According to HSE06, AsGa2In2P3 (11-20) (P3m1, no. 156) (10.1 Å film) has a calculated bandgap of 1.9 eV.
According to PBEsol, Ga2GePd8 (Immm, no. 71) has a calculated bandgap of 0.0 eV.
At the mBEEF level, Ge4Mo4TiZr3 (Pm, no. 6) shows a calculated bandgap of 0.0 eV.
According to r2SCAN, AsAuCa (11-20) (P-6m2, no. 187) (6.5 Å film) has a calculated bandgap of 0.0 eV.
At the HSE06 level, S6SeTeZn8 (Pm, no. 6) shows a calculated bandgap of 1.8 eV.
At the HSE06 level, Ni4Zn3Ge (I4/mmm) shows a calculated bandgap of 0.0 eV.
At the HSE06 level, N3Y2Zr (10-10) (P-3m1, no. 164) (5.8 Å film) shows a calculated bandgap of 0.0 eV.
According to HISS, monoclinic Lu2O3 (100) (17.9 Å film) has a calculated bandgap of 5.5 eV. When bulk Lu2O3 (cubic, Ia-3) is measured, the band gap is 5.8 eV.
According to HSE06, Ag2ClBr (Fmm2) has a calculated bandgap of 2.7 eV.
According to r2SCAN, Sr2RhH5 (I4mm) has a calculated bandgap of 0.8 eV.
According to r2SCAN, the (100) surface of BeZnGe2As4 (I-42m) (8.3 Å film) has a calculated bandgap of 0.0 eV.
At the r2SCAN+rVV10 level, Br2HK (11-20) (P63/mmc, no. 194) (7.7 Å film) shows a calculated bandgap of 5.1 eV.
According to r2SCAN, the (100) surface of SrMnGe (P4/nmm) (7.9 Å film) has a calculated bandgap of 0.0 eV.
According to HSE06, CdSSeTeZn2 (Cm, no. 8) has a calculated bandgap of 1.8 eV.
At the HSE06 level, Pd6SnSb2 (P-62m) shows a calculated bandgap of 0.0 eV.
At the rev-vdW-DF2 level, C4Nb4Ti (I4/m, no. 87) shows a calculated bandgap of 0.0 eV.
According to HSE06, Ag4Au3Sn2 (C2/m, no. 12) has a calculated bandgap of 0.0 eV.
According to r2SCAN, HHfN (F-43m, no. 216) has a calculated bandgap of 2.4 eV.
At the HSE06 level, In2NbO8V (I-4, no. 82) shows a calculated bandgap of 3.6 eV.
At the HSE12s level, a (101)-oriented film of GeZr2 (about 10 Å thick) shows a calculated bandgap of 0.0 eV.
At the HSE06 level, the (11-20) surface of NiB4 (R-3m) (8.7 Å film) shows a calculated bandgap of 0.0 eV.
At the HSE06 level, Ba2CaO6Tc (I4/m, no. 87) shows a calculated bandgap of 0.0 eV.
According to HSE06, Au2S4SnSr (100) (I222, no. 23) (16.2 Å film) has a calculated bandgap of 2.0 eV.
According to r2SCAN, Cu2GdGe2 (100) (I4/mmm, no. 139) (8.1 Å film) has a calculated bandgap of 0.0 eV.
According to r2SCAN, SnW8 (I4/mmm, no. 139) has a calculated bandgap of 0.0 eV.
According to HSE06, the (11-20) surface of CsKCd2P2 (P-3m1) (6.6 Å film) has a calculated bandgap of 1.3 eV.
At the r2SCAN+D3(BJ)-ATM+SOC level, Pd4Pt (I4/m, no. 87) shows a calculated bandgap of 0.0 eV.
According to PBEsol, MoO3Y (100) (Pnma, no. 62) (8.8 Å film) (remark: not the ground state) has a calculated bandgap of 0.0 eV.
According to HSE06, BaF6Si (11-20) (R-3m, no. 166) (10.8 Å film) has a calculated bandgap of 9.2 eV.
According to HSE06, Cd2MgSSe2 (Immm, no. 71) has a calculated bandgap of 1.1 eV.
According to HSE06, Pb5SSe3Te (010) (Cm, no. 8) (8.7 Å film) has a calculated bandgap of 1.7 eV.
At the PBEsol+D3(BJ) level, AlSb (100) (P42/mnm, no. 136) (7.5 Å film) (remark: doubtful: the gap is so narrow that the bands may be crossed or inverted) shows a calculated bandgap of 0.1 eV. In the lab, bulk AlSb (zincblende, F-43m) shows a band gap of 1.62 eV.